## Gd2Mo2O7 (Fd-3m), +1% uniaxial strain along [001]
PBEsol results
electronic DOS in a window of about ±0.4 eV centered on the Fermi energy: 0.491 states/eV per atom
near-EF spin polarization: 16.17 %
largest atomic spin magnetic moment: 6.796 μ_B
total energy per atom referenced to zero strain: 0.771 meV atom⁻¹
uniaxial stress (tension positive): 2.269 GPa
lab value: unstrained Gd2Mo2O7 (pyrochlore, Fd-3m): ordered moment 5.7 μB (for Gd, saturation value, neutron diffraction)

## CsKNO8Br (I-4m2)
PBE results
remark: doubtful: the average over energy may be far from the value at the Fermi level itself, and can even change the other way
electronic DOS in a window of about ±0.4 eV centered on the Fermi energy: 0.635 states/eV per atom

## InVTe4 (P-6m2), no spin
PBE+D3(BJ) results
remark: doubtful
electronic DOS in a window of about ±0.4 eV centered on the Fermi energy: 0.778 states/eV per atom

## HfTaC2 (C2/m), C2/m order
RPBE results
electronic DOS in a window of about ±0.4 eV centered on the Fermi energy: 0.258 states/eV per atom

## KOs2S6 (Fd-3m)
r2SCAN+rVV10 results
electronic DOS in a window of about ±0.4 eV centered on the Fermi energy: 0.805 states/eV per atom

## TaMo3S8 (Imm2), +4.5% biaxial strain in the (010) plane
r2SCAN+rVV10 results
electronic DOS in a window of about ±0.4 eV centered on the Fermi energy: 0.240 states/eV per atom

## NiSi (Pnma), on the lattice of PtSi
PBE results
electronic DOS in a window of about ±0.4 eV centered on the Fermi energy: 0.407 states/eV per atom

## FeNiO2 (C2/m), -0.5% uniaxial strain along [010]
LDA results
remark: doubtful: the average over energy may be far from the value at the Fermi level itself, and can even change the other way
electronic DOS in a window of about ±0.4 eV centered on the Fermi energy: 0.796 states/eV per atom

## Ti3NiSi4 (Pmc2_1)
LDA results
electronic DOS in a window of about ±0.4 eV centered on the Fermi energy: 0.561 states/eV per atom

## TiMo3Co8 (P-4m2)
PBE results
electronic DOS in a window of about ±0.4 eV centered on the Fermi energy: 1.569 states/eV per atom
near-EF spin polarization: -12.84 %
largest atomic spin magnetic moment: 0.566 μ_B

## In2SbBi (P4mm), +1.5% biaxial strain in the (001) plane
PBE+D3(BJ) results
remark: doubtful
electronic DOS in a window of about ±0.4 eV centered on the Fermi energy: 0.330 states/eV per atom

## ordered Si1.5Ge0.5C (Cm), +0.75% biaxial strain in the (001) plane
PBEsol results
electronic DOS in a window of about ±0.4 eV centered on the Fermi energy: 0.150 states/eV per atom
total energy per atom referenced to zero strain: 0.737 meV atom⁻¹
average of the two in-plane principal stresses (tension taken as positive): 1.586 GPa